DFT results

[optB88-vdW] Li2SiO3 (Cmc21): E_f = -2.7 eV/atom [experimental value: formation enthalpy = -1648.1 kJ/mol (298 K)]